RPBE run on Ni2Ga3 (P-3m1) (remark: not checked against measurements) finished: ballistic conductance per area (across the (0001) plane) = 0.437 ×10¹⁵ S/m², ballistic conductance per area (across the (10-10) plane) = 0.587 ×10¹⁵ S/m², ballistic conductance per area (across the (11-20) plane) = 0.574 ×10¹⁵ S/m², ballistic conductance per area (across the (10-11) plane) = 0.560 ×10¹⁵ S/m², ballistic conductance per area (mean over all planes) = 0.546 ×10¹⁵ S/m²
r²SCAN+SOC run on CdMo6Se8 (R-3), crystal structure from r2SCAN finished: ballistic conductance per area (across the (0001) plane) = 0.156 ×10¹⁵ S/m², ballistic conductance per area (across the (10-10) plane) = 0.141 ×10¹⁵ S/m², ballistic conductance per area (across the (11-20) plane) = 0.139 ×10¹⁵ S/m², ballistic conductance per area (across the (10-11) plane) = 0.147 ×10¹⁵ S/m²
r²SCAN run on NbRh3 (Pm-3m), r2SCAN structure finished: ballistic conductance per area (across the (001) plane) = 0.811 ×10¹⁵ S/m², ballistic conductance per area (across the (110) plane) = 0.780 ×10¹⁵ S/m², ballistic conductance per area (across the (111) plane) = 0.789 ×10¹⁵ S/m²
HSE06 run on YRu2P2 (I4/mmm), crystal structure from r2SCAN finished: ballistic conductance per area (across the (001) plane) = 0.541 ×10¹⁵ S/m², ballistic conductance per area (across the (100) plane) = 0.382 ×10¹⁵ S/m², ballistic conductance per area (across the (110) plane) = 0.358 ×10¹⁵ S/m², ballistic conductance per area (across the (101) plane) = 0.415 ×10¹⁵ S/m², ballistic conductance per area (across the (111) plane) = 0.385 ×10¹⁵ S/m²
r²SCAN run on CaAuBi (P6_3mc), crystal structure from r2SCAN (remark: without dispersion, so weakly bound layers or chains may lie too far apart; its Fermi surface is small, so slight doping could change this greatly) finished: ballistic conductance per area (across the (0001) plane) = 0.0303 ×10¹⁵ S/m², ballistic conductance per area (across the (10-10) plane) = 0.0476 ×10¹⁵ S/m², ballistic conductance per area (across the (11-20) plane) = 0.0474 ×10¹⁵ S/m², ballistic conductance per area (across the (10-11) plane) = 0.0442 ×10¹⁵ S/m²
r²SCAN run on Ti2InN (P6_3/mmc), crystal structure from r2SCAN finished: ballistic conductance per area (across the (0001) plane) = 0.476 ×10¹⁵ S/m², ballistic conductance per area (across the (10-10) plane) = 0.415 ×10¹⁵ S/m², ballistic conductance per area (across the (11-20) plane) = 0.416 ×10¹⁵ S/m², ballistic conductance per area (across the (10-11) plane) = 0.423 ×10¹⁵ S/m²
LAK run on Rh8Zn5B4 (Cmmm), r2SCAN structure, axes c < a < b finished: ballistic conductance per area (across the (001) plane) = 0.543 ×10¹⁵ S/m², ballistic conductance per area (across the (100) plane) = 0.378 ×10¹⁵ S/m², ballistic conductance per area (across the (010) plane) = 0.270 ×10¹⁵ S/m², ballistic conductance per area (across the (110) plane) = 0.360 ×10¹⁵ S/m², ballistic conductance per area (across the (101) plane) = 0.523 ×10¹⁵ S/m², ballistic conductance per area (across the (011) plane) = 0.537 ×10¹⁵ S/m²
PBEsol run on Y3Cu4Si4 (Immm), r2SCAN structure, axes a < b < c finished: ballistic conductance per area (across the (111) plane) = 0.302 ×10¹⁵ S/m²
LAK run on CsCl-type RhZn (remark: not checked against measurements) finished: ballistic conductance per area (across the (001) plane) = 1.05 ×10¹⁵ S/m², ballistic conductance per area (across the (110) plane) = 1.01 ×10¹⁵ S/m², ballistic conductance per area (across the (111) plane) = 1.01 ×10¹⁵ S/m², ballistic conductance per area (mean over all planes) = 1.02 ×10¹⁵ S/m²
RPBE run on Mg2Cu (Fddd), a < b < c axis setting (remark: not checked against measurements) finished: ballistic conductance per area (across the (001) plane) = 0.509 ×10¹⁵ S/m², ballistic conductance per area (across the (100) plane) = 0.613 ×10¹⁵ S/m², ballistic conductance per area (across the (010) plane) = 0.570 ×10¹⁵ S/m², ballistic conductance per area (across the (110) plane) = 0.592 ×10¹⁵ S/m², ballistic conductance per area (across the (101) plane) = 0.607 ×10¹⁵ S/m², ballistic conductance per area (across the (011) plane) = 0.552 ×10¹⁵ S/m²
r²SCAN run on cementite-type Pd3P, r²SCAN geometry, c < a < b setting finished: ballistic conductance per area (across the (111) plane) = 0.432 ×10¹⁵ S/m²
HSE06 run on CaIr2B2 (Fddd), relaxed using the r2SCAN functional, a the shortest axis and c the longest finished: ballistic conductance per area (across the (001) plane) = 0.106 ×10¹⁵ S/m², ballistic conductance per area (across the (100) plane) = 0.124 ×10¹⁵ S/m², ballistic conductance per area (across the (010) plane) = 0.185 ×10¹⁵ S/m², ballistic conductance per area (across the (110) plane) = 0.148 ×10¹⁵ S/m², ballistic conductance per area (across the (101) plane) = 0.131 ×10¹⁵ S/m², ballistic conductance per area (across the (011) plane) = 0.164 ×10¹⁵ S/m²
LAK run on Cd3In (Pm-3m), crystal structure from r2SCAN (remark: the lattice has imaginary phonons at 295 K in one or more functionals) finished: ballistic conductance per area (across the (001) plane) = 0.897 ×10¹⁵ S/m², ballistic conductance per area (across the (110) plane) = 0.893 ×10¹⁵ S/m², ballistic conductance per area (across the (111) plane) = 0.876 ×10¹⁵ S/m²
LAK run on Ca3Al2Si2 (Immm), relaxed using the r2SCAN functional, a the shortest axis and c the longest finished: ballistic conductance per area (across the (111) plane) = 0.251 ×10¹⁵ S/m²
HSE06 run on LuSn2 (Cmcm), r2SCAN structure, axes c < a < b finished: ballistic conductance per area (across the (001) plane) = 0.586 ×10¹⁵ S/m², ballistic conductance per area (across the (100) plane) = 0.492 ×10¹⁵ S/m², ballistic conductance per area (across the (010) plane) = 0.416 ×10¹⁵ S/m², ballistic conductance per area (across the (110) plane) = 0.486 ×10¹⁵ S/m², ballistic conductance per area (across the (101) plane) = 0.525 ×10¹⁵ S/m², ballistic conductance per area (across the (011) plane) = 0.585 ×10¹⁵ S/m²
PBEsol run on BaPt5 (P6/mmm), crystal structure from r2SCAN finished: ballistic conductance per area (across the (0001) plane) = 0.603 ×10¹⁵ S/m², ballistic conductance per area (across the (10-10) plane) = 0.449 ×10¹⁵ S/m², ballistic conductance per area (across the (11-20) plane) = 0.457 ×10¹⁵ S/m², ballistic conductance per area (across the (10-11) plane) = 0.588 ×10¹⁵ S/m²
r²SCAN run on LaRh3Si2 (P6/mmm) (remark: not checked against measurements; the lattice has imaginary phonons at 295 K in one or more functionals) finished: ballistic conductance per area (across the (0001) plane) = 0.673 ×10¹⁵ S/m², ballistic conductance per area (across the (10-10) plane) = 0.238 ×10¹⁵ S/m², ballistic conductance per area (across the (11-20) plane) = 0.239 ×10¹⁵ S/m², ballistic conductance per area (across the (10-11) plane) = 0.570 ×10¹⁵ S/m², ballistic conductance per area (mean over all planes) = 0.422 ×10¹⁵ S/m²
PBEsol run on CaAg2Ge2 (I4/mmm) (remark: not checked against measurements) finished: ballistic conductance per area (across the (001) plane) = 0.582 ×10¹⁵ S/m², ballistic conductance per area (across the (100) plane) = 0.439 ×10¹⁵ S/m², ballistic conductance per area (across the (110) plane) = 0.456 ×10¹⁵ S/m², ballistic conductance per area (across the (101) plane) = 0.467 ×10¹⁵ S/m², ballistic conductance per area (across the (111) plane) = 0.461 ×10¹⁵ S/m², ballistic conductance per area (mean over all planes) = 0.497 ×10¹⁵ S/m²
HSE06 run on Mg3In (P6_3/mmc), crystal structure from r2SCAN finished: ballistic conductance per area (across the (0001) plane) = 0.742 ×10¹⁵ S/m², ballistic conductance per area (across the (10-10) plane) = 0.687 ×10¹⁵ S/m², ballistic conductance per area (across the (11-20) plane) = 0.705 ×10¹⁵ S/m², ballistic conductance per area (across the (10-11) plane) = 0.740 ×10¹⁵ S/m²
PBEsol run on Lu3Ru (Pnma), r2SCAN structure, axes c < a < b finished: ballistic conductance per area (across the (001) plane) = 0.203 ×10¹⁵ S/m², ballistic conductance per area (across the (100) plane) = 0.176 ×10¹⁵ S/m², ballistic conductance per area (across the (010) plane) = 0.240 ×10¹⁵ S/m², ballistic conductance per area (across the (110) plane) = 0.200 ×10¹⁵ S/m², ballistic conductance per area (across the (101) plane) = 0.195 ×10¹⁵ S/m², ballistic conductance per area (across the (011) plane) = 0.212 ×10¹⁵ S/m²
LAK run on Pd5In3 (Pbam), r²SCAN geometry, c < a < b setting finished: ballistic conductance per area (across the (111) plane) = 0.501 ×10¹⁵ S/m²
r²SCAN+SOC run on ScPtSi (Pnma), r2SCAN-relaxed structure, b < a < c finished: ballistic conductance per area (across the (111) plane) = 0.482 ×10¹⁵ S/m²
r²SCAN run on LaPdSn (Pnma), r2SCAN structure, axes b < a < c finished: ballistic conductance per area (across the (001) plane) = 0.301 ×10¹⁵ S/m², ballistic conductance per area (across the (100) plane) = 0.321 ×10¹⁵ S/m², ballistic conductance per area (across the (010) plane) = 0.450 ×10¹⁵ S/m², ballistic conductance per area (across the (110) plane) = 0.412 ×10¹⁵ S/m², ballistic conductance per area (across the (101) plane) = 0.326 ×10¹⁵ S/m², ballistic conductance per area (across the (011) plane) = 0.426 ×10¹⁵ S/m²
HSE06 run on YPdGa2 (Cmcm), r²SCAN geometry, a < c < b setting finished: ballistic conductance per area (across the (111) plane) = 0.493 ×10¹⁵ S/m²